Crystal; Space group; Theory; Remark; Result
CsRbBi2F8; C2; DFT-r2SCAN; doubtful; hole effective mass mh* harmonically averaged over directions 2.275 m₀
Li2MgI4; Cmmm; r2SCAN+D3(BJ); doubtful; hole effective mass mh* harmonically averaged over directions 0.706 m₀
AlGa2AsO7; Cm; TASK; -; hole effective mass mh* harmonically averaged over directions 4.780 m₀
Ag3NbS2Se2; Cmm2; vdW-DF3-opt1; -; hole effective mass mh* harmonically averaged over directions 0.646 m₀
AlVO4; Cmcm; AM05; -; hole effective mass mh* harmonically averaged over directions 1.868 m₀
GaNbO4; Cmcm; TASK; -; hole effective mass mh* harmonically averaged over directions 1.313 m₀
CaSnTe2; P4/mmm; DFT-r2SCAN; -; hole effective mass mh* harmonically averaged over directions 0.048 m₀
RbBaSrO6Br; R3m; DFT-PBEsol; doubtful; hole effective mass mh* harmonically averaged over directions 2.533 m₀
Pb7SSe5Te; R3m; DFT-PBEsol; doubtful: the gap is so narrow that the bands may be inverted; hole effective mass mh* harmonically averaged over directions 0.096 m₀
Ga5P4As; Imm2; DFT-PBEsol; -; "hole effective mass mh* harmonically averaged over directions 0.206 m₀; GH 51.01 GPa; Young's modulus (Voigt–Reuss–Hill average) 126.7 GPa; Poisson's ratio (Voigt–Reuss–Hill average) 0.241; hardness (Vickers, empirical estimate) 7.703 GPa"
Hf2ZrTiS4Se4; P1; r2SCAN+D3(BJ); -; "hole effective mass mh* harmonically averaged over directions 0.281 m₀; highest zone-center phonon frequency of the computed cell 321.6 cm^-1"
NaZnSeH; R-3m; rev-vdW-DF2; -; hole effective mass mh* harmonically averaged over directions 0.581 m₀
VCoSi; F-43m; AM05; -; "hole effective mass mh* harmonically averaged over directions 0.674 m₀; GH 115.1 GPa; Young's modulus (Voigt–Reuss–Hill average) 291.7 GPa; C11 353.2 GPa; C12 136.6 GPa"
Mg2PAs3; Cmc21; DFT-PBEsol; doubtful; hole effective mass mh* harmonically averaged over directions 0.195 m₀
Au2GeS3; Cc; HLE16; doubtful; hole effective mass mh* harmonically averaged over directions 0.400 m₀
Na4AgF4Br; Cm; DFT-PBEsol; doubtful; hole effective mass mh* harmonically averaged over directions 2.173 m₀
NaCu3Se2; P-3m1; DFT-r2SCAN; -; hole effective mass mh* harmonically averaged over directions 0.555 m₀
Rb2GaScO4; P2/m; vdW-DF3-opt1; doubtful; hole effective mass mh* harmonically averaged over directions 1.201 m₀
MgGa4As4Se; R3m; TPSS; -; hole effective mass mh* harmonically averaged over directions 0.109 m₀
LaScIn2N4; C2/m; SOGGA; -; hole effective mass mh* harmonically averaged over directions 0.607 m₀
Rb2Sb2STeSe2; P1; TASK; doubtful; hole effective mass mh* harmonically averaged over directions 3.659 m₀
Sr2AlGeP; P21/m; DFT-HSE06; doubtful; hole effective mass mh* harmonically averaged over directions 0.228 m₀
Ba3Ca2SnS6; C2; r2SCAN+rVV10+SOC; doubtful; hole effective mass mh* harmonically averaged over directions 1.114 m₀
Cu2GaScS4; I-42m; DFT-r2SCAN; -; hole effective mass mh* harmonically averaged over directions 1.300 m₀